formula & space group & system & theory & remark & result \\
\hline
MgNi6Y12 & Im-3 & - & r2SCAN & - & spectral width of the hyperbolic region 0.00 eV; chroma C* 3; L* 78; a* (+ red, − green) -1; color coordinate b* -3; lowest of the three principal plasma energies 1.43 eV \\
Si2TeS2 & Cc & - & r2SCAN+rVV10 & - & net magnetic moment μ 0.00 μB/atom \\
inverse spinel O4SnZn2 & Imma & - & derived from AMSET without the carriers' screening of phonons (r2SCAN's bands fitted to HSE06's, with spin-orbit coupling), and from the phonons' Boltzmann equation (r2SCAN+rVV10) & - & maximum p-type thermoelectric figure of merit at 600 K (κL scaled from 300 K) 0.031 \\
Ag2CuTiO4 & P2/m & - & Boltzmann equation in r2SCAN+U & without scattering by spins & ratio of maximum to minimum directional lattice thermal conductivity at room temperature from the Boltzmann transport equation with r2SCAN+U 3.32; smallest principal value of the lattice thermal conductivity tensor at room temperature from the Boltzmann transport equation with r²SCAN+U 3.24 W/(m K); κl,avg at room temperature from r²SCAN+U 8.10 W/(m K) \\
SeSi2 & Cmcm & - & B3LYP & - & computed energy band gap 1.31 eV \\
Ta4MoC4 & I4/m & - & r2SCAN & - & formation enthalpy -0.62 eV per atom \\
ordered Mg0.6Hg0.4Se & Imm2 & (031) slab & r2SCAN & - & E_surf 0.44 J/m² \\
Ni2AlGe3 & P-4m2 & - & PBEsol & - & bulk modulus K 126 GPa \\